DFT results

Formula & Symmetry & Case & Theory & Result \\
\hline
ZrNb3Fe8 & R3m & molybdenum-on-zirconium substitution (MoZr), on 1 of 4 sublattice sites & PBEsol & density of states within about 0.4 eV of the Fermi energy 1.317 states/eV per atom; spin polarisation near the Fermi level -7.17 %; net magnetic moment of the simulation cell (spin only) 28.26 μB; maximum local spin moment 1.326 μB \\
Sr3Ga2GeSi & C2 & antimony-on-germanium substitution (SbGe), on 1 of 5 sublattice sites & PBEsol & density of states within about 0.4 eV of the Fermi energy 0.350 states/eV per atom \\